* 4H-SiC in P63mc, interstitial C next to interstitial O, 4H polytype, charge -2, C1 symmetry, atom: the defect's O, with 1 C and 3 Si as neighbours: r²SCAN on-site force constant (stiffest axis, with all other atoms held) 35.8 eV/Å², on-site force constant (middle axis, with all other atoms held) 22.2 eV/Å², on-site force constant (softest axis, with all other atoms held) 18.8 eV/Å²
* monoclinic ZrO2 in P21/c, interstitial O next to interstitial O, charge +1, at a 3-fold site of O, C1 symmetry, atom: the defect's O with the shorter distance to its nearest O, with 1 O and 3 Zr as neighbours: r²SCAN on-site force constant (stiffest axis, with all other atoms held) 26.7 eV/Å², on-site force constant (middle axis, with all other atoms held) 11.9 eV/Å², on-site force constant (softest axis, with all other atoms held) 5.01 eV/Å²
* bixbyite yttrium oxide, Si-O pair (Si_{Y}–O_{i}), charge -1, C1 symmetry, atom: the defect's Si, with 4 O as neighbours: r²SCAN on-site force constant (stiffest axis, with all other atoms held) 44.5 eV/Å², on-site force constant (middle axis, with all other atoms held) 41.8 eV/Å², on-site force constant (softest axis, with all other atoms held) 39.7 eV/Å²
* HfO2 in Pca21, Ti on Hf's site next to interstitial O, charge +2, at a 3-fold site of O, C1 symmetry, atom: the defect's O with the shorter distance to its nearest O, with 1 O, 1 Ti and 2 Hf as neighbours: r²SCAN on-site force constant (stiffest axis, with all other atoms held) 28.3 eV/Å², on-site force constant (middle axis, with all other atoms held) 15.1 eV/Å², on-site force constant (softest axis, with all other atoms held) 6.26 eV/Å²